DFT results

## Sc2GeO5 (C2/c)
r2SCAN results
enthalpy of formation: -3.1 eV atom⁻¹

## AlB2-type terbium diboride
r2SCAN results
enthalpy of formation: -0.6 eV atom⁻¹

## Mn3Si2Se6 (P-31c)
r2SCAN results
enthalpy of formation: -0.7 eV atom⁻¹

## V2B (I4/m)
r2SCAN results
enthalpy of formation: -0.6 eV atom⁻¹

## LaGeBi (Cmcm)
r2SCAN+rVV10 results
enthalpy of formation: -0.8 eV atom⁻¹

## NbTiBiO6 (Pna21)
HSE06 results
enthalpy of formation: -2.5 eV atom⁻¹

## Pd3Nb13 (R-3m)
r2SCAN results
enthalpy of formation: -0.1 eV atom⁻¹

## La2O2Se (P-3m1)
r2SCAN results
enthalpy of formation: -3.4 eV atom⁻¹

## Ir4Si5 (P21/m)
r2SCAN results
enthalpy of formation: -0.7 eV atom⁻¹

## InMnLaO5 (Pbam)
r2SCAN+U results
enthalpy of formation: -2.6 eV atom⁻¹

## cubic double perovskite NbCrSr2O6
r2SCAN results
enthalpy of formation: -3.1 eV atom⁻¹

## Ca2P2Se6 (P21/c)
r2SCAN results
enthalpy of formation: -1.1 eV atom⁻¹